Computed values

The reaction O-H* + BuCN → O-(BuCN·H)* (BuCN = pentanenitrile) on OH-terminated amorphous SiO2 (4.1 OH nm⁻²) (cell footprint 1.45 nm²) was studied in r²SCAN+rVV10 (remark: this method missed its lab check on barriers; a lower path may exist; one patch of a glass that a learned potential made; the slab has a lower form), where its activation energy E_a referenced to the adsorbed state equals 1.80 eV and its transition-state energy relative to the separated reactants equals 0.55 eV.
Within ωB97M-V//r²SCAN+rVV10 with a CCSD(T) cluster correction, the etch step (*N)2(*NH)Si(NH2) + HF(g) → (*N)2SiF(NH2)···*NH2 (HF adding across the Si-N back bond (to *NH), with a neighbouring group of the surface as the proton's relay) on (0001) surface of β-Si3N4 with 6.0 NH2 nm⁻² and 6.0 NH nm⁻² (simulation cell with a 1.50 nm² cross-section parallel to the surface) (remark: r2SCAN+rVV10 missed its lab check on barriers) is found to have an activation energy E_a, referenced to the adsorbed state of 1.39 eV, a transition-state energy relative to the separated reactants of 0.75 eV and an E_a,rev of 0.34 eV.
Within ωB97M-V//r²SCAN+rVV10, the etch step *Hf + *OH + HF(g) + HF(g) → *Hf-F + HF(g) + H2O(g) (HF turning OH into H2O, with a second HF as the proton's relay) on monoclinic HfO2(-111) hydroxylated with 2.3 terminal OH, 2.3 bridging OH and 2.3 H2O per nm² (simulation cell with a 1.31 nm² cross-section parallel to the surface) (remark: not checked against measurements; a barrierless path may exist; a higher saddle may lie on the way; a lower path may exist; the saddle covers only a later part of the step) is found to have an activation energy from the initial state of 0.03 eV and a transition-state energy relative to the separated reactants of -2.27 eV.
Within r²SCAN+rVV10, the reaction SiH2Cl* → SiH2* + Cl* (decomposition of an adsorbed fragment; the group's Cl moves to a surface Ge atom that is three or more bonds from its site, and its Si atom bonds to a surface Ge atom that is two bonds from its site) at the two atoms of one dimer (Ge-SiH2Cl and Ge-Cl) on Ge monolayer on Si(001)-(2×1), bare except at the reaction site (cell cross-section 2.36 nm² parallel to the surface) (remark: this method missed its lab check on barriers; a state with two lone dangling bonds may have a lower, spin-polarized form) is found to have an energy barrier of 0.87 eV and a reverse reaction barrier of 0.57 eV.
Within r²SCAN+rVV10, the reaction MoCl5 → MoCl5* (between the inhibitors) at a full inhibitor layer of butanethiol (bound by BuSH → C4H9S* + ½ H2; 5.7 per nm²), less one molecule per cell, on bare Ru(0001) slab (cell footprint 1.57 nm²) (remark: not checked against measurements; the adsorbed precursor is ionized, so this holds only at about one per cell; the inhibitors move aside, over an unknown barrier; the top may be a constrained point on the way into the layer) is found to have an activation energy E_a referenced to the adsorbed state of 0.34 eV.
The reaction SiMe3(NEt2) → SiMe3* + NEt2* (SiMe3(NEt2) = (diethylamino)trimethylsilane) on bare W(110) (1.13 nm² cell) was studied in optB88-vdW//r²SCAN+rVV10 (remark: r2SCAN+rVV10 missed its lab check on barriers), where its activation energy E_a referenced to the adsorbed state equals 0.96 eV and its transition-state energy relative to the separated reactants equals 0.01 eV.
Within r²SCAN+rVV10, the reaction OH* + aniline → NHPh* + H2O on TiN(111), with a full layer of O in the places of the next N, and H on one O in three (0.93 nm² cell) (remark: this method missed its lab check on barriers) is found to have an activation energy E_a referenced to the adsorbed state of 3.34 eV and a transition-state energy relative to the separated reactants of 2.43 eV.
The etch step (*Si)2SiF2 + HF(g) + NH3(g) → (*Si)SiF3 + *SiH + NH3(g) (HF breaking the Si-Si back bond, with NH3 as the proton's relay; once the site has reacted with 1 HF) on Si(100)-(2×1):H with one H on each dimer atom (simulation cell with a 1.18 nm² cross-section parallel to the surface) was studied in rev-vdW-DF2//r²SCAN+rVV10 (remark: r2SCAN+rVV10 missed its lab check on barriers), where its activation energy E_a, referenced to the adsorbed state equals 0.65 eV, its transition-state energy relative to the separated reactants equals -0.30 eV and its backward barrier from the adsorbed product state equals 1.01 eV.